First-principles data

SnSSe, sheet, +2.4% biaxial strain in its plane
functional: rev-vdW-DF2
remark: doubtful
electron affinity: 5.41 eV

Bi2Se2Te, sheet
functional: PBE
electron affinity: 4.87 eV

BiSbGa2Te6, free-standing 2D crystal, isotropic in-plane strain of +3%
functional: PBE
remark: doubtful
electron affinity: 4.68 eV

gallium selenide (GaSe), free-standing 2D crystal
functional: HSEsol
electron affinity: 3.57 eV

Hf2TiSnS8, sheet, +3.2% biaxial strain in its plane
functional: PBE
electron affinity: 5.81 eV

Ti2W2MoS10 (titanium tungsten molybdenum sulfide), free-standing 2D crystal
functional: r2SCAN
electron affinity: 6.12 eV

GaS, sheet, on the lattice of GaSe
functional: PBE
electron affinity: 4.74 eV

ordered InSe0.5S0.5, free-standing 2D crystal
functional: PBE
remark: doubtful
electron affinity: 4.90 eV

VReS4, sheet, -2% biaxial strain in its plane
functional: r2SCAN
electron affinity: 4.31 eV

indium monoselenide (InSe), free-standing 2D crystal
functional: LAK
electron affinity: 4.35 eV

WPCl, free-standing 2D crystal, isotropic in-plane strain of +4%
functional: HSE06@PBE
remark: doubtful
electron affinity: 5.10 eV

antimony selenide (Sb2Se3), free-standing 2D crystal, isotropic in-plane strain of -1%
functional: HSE06
electron affinity: 4.27 eV

ordered W0.5Mo0.5O3, free-standing 2D crystal
functional: HSE06
remark: doubtful
electron affinity: 6.97 eV

gallium telluride (GaTe), free-standing 2D crystal
functional: r2SCAN
electron affinity: 3.70 eV

Bi3AsSe6, free-standing 2D crystal
functional: PW91+SOC
remark: doubtful
electron affinity: 5.38 eV

CaHgCl4, sheet
functional: HSEsol
electron affinity: 4.65 eV

ordered PbS0.5Se0.5, free-standing 2D crystal, isotropic in-plane strain of -1.5%
functional: WC
remark: doubtful
electron affinity: 3.06 eV

ordered Hg0.5Zn0.5Cl2, free-standing 2D crystal, keeping the HgZnBr4 lattice
functional: PBE
electron affinity: 5.22 eV

MoSSe, free-standing 2D crystal
functional: optB88-vdW
remark: doubtful
electron affinity: 3.96 eV

Mo3SSe3Te2, free-standing 2D crystal, isotropic in-plane strain of +1%
functional: PBEsol
remark: doubtful
electron affinity: 3.99 eV

ordered WTe0.5Se1.5, free-standing 2D crystal
functional: optB88-vdW
remark: doubtful
electron affinity: 3.93 eV

CIPSe (CuInP2Se6), free-standing 2D crystal, uniaxial Δa/a0 = -2%, with a the shortest lattice vector
functional: r2SCAN
remark: doubtful: the cell may not be fully relaxed
electron affinity: 4.17 eV

HfSSe, free-standing 2D crystal, isotropic in-plane strain of +2.25%
functional: HSEsol
remark: doubtful
electron affinity: 4.70 eV

WSSe, sheet
functional: r2SCAN
remark: doubtful
electron affinity: 4.18 eV